Calculated properties

crystal  symmetry  system  theory  remark  result
hexagonal Al$_5$Rh$_2$  P6$_3$/mmc  Pd on the Al site (next to 8 Al and 4 Rh), 1 in 20  rev-vdW-DF2  doubtful: it includes the strain energy of another functional's geometry  substitutional energy 0.03 eV
CCaNNi  -  (100)-oriented film, about 9 Å thick (on the ordered crystal's own axes), with Pb for the outermost Ca  HSE06 hybrid DFT  -  calculated band gap 0.00 eV
tetragonal Al$_2$Se$_4$Te  I4/m  -  r2SCAN+D4  -  harmonic average of the effective mass of holes over crystal directions 0.979 m_0
cubic TiW$_3$  Fm$\bar{3}$m  -  r2SCAN+SOC  doubtful: it includes the strain energy of another functional's geometry  formation energy -0.04 eV atom⁻¹
Na2Li2IrO4  C2/m  neutral O vacancy (3-fold site), 27-atom cell  HSE06 hybrid DFT  doubtful  calculated largest energy gap near the Fermi level 1.341 eV
monoclinic AlTa$_8$  C2/m  -  DFT (PBEsol)  -  lattice parameter c 3.358 Å; calculated density 15.54 g/cc; ⟨d$_{NN}$⟩ 2.821 Å; average bond length from Al to its 8 closest atoms 2.829 Å
monoclinic AlGa$_2$In$_3$N$_6$  P2  C on the N site (next to 2 Ga and 2 In), 1 in 12  HSE06 hybrid DFT  doubtful  calculated largest energy gap near the Fermi level 0.778 eV; net spin magnetic moment per cell 1 Bohr magnetons; maximum local spin moment 0.316 Bohr magnetons
GaAlSb2  C222  -  r2SCAN meta-GGA  -  N(E) within ~0.4 eV of E$_F$ 0.345 states/eV per atom
rhombohedral Cs$_3$SbTe$_3$  R3m  Ge on the Sb site, 1 in 4  r2SCAN meta-GGA  -  unit-cell edge length a 12.22 Å; lattice parameter c 7.824 Å; average nearest-neighbor distance at the 3-coordinate dopant site 2.613 Å; change in cell volume per atom -0.672 %
Hf3Ti3VN7  R3m  Mo substituting for Hf (site 1 of 3), 11.1% Mo  r2SCAN meta-GGA  doubtful: the cells may differ in a second way, such as a distortion that only some of them made, so their differences needn't come from the stated change  N(E) within ~0.4 eV of E$_F$ 0.373 states/eV per atom
Cs$_2$Se  -  (010)-oriented film, about 10 Å thick  HSEsol  -  IP 3.10 eV
(11$\bar{2}$0) hexagonal Ba$_4$CuIrZn$_2$ surface  P$\bar{6}$m2  4.4 Å film  r2SCAN meta-GGA  -  ⟨d$_{NN}$⟩ 2.773 Å; slab thickness between the outermost nuclei 3.096 Å; minimum interatomic distance 2.427 Å